Computed values

## GaAlIn4As6 [Cm]
LDA results
remark: doubtful: it includes the strain energy of another functional's geometry
E_mix (ref. In2GaAs3 and In2AlAs3, both Imm2): 0.544 meV atom⁻¹